Simulation summary

Crystal  Symmetry  Theory  Volume [Å³ per atom]
triclinic ordered Zr0.5Ti0.5Br3  P-1  r2SCAN+U+rVV10  30.6
orthorhombic Mn2GaB2  Cmmm  r²SCAN  9.9
LiIn2S3Br  R-3m  r²SCAN  23.1
monoclinic C16H19OP  P2_1  r2SCAN+rVV10  9.1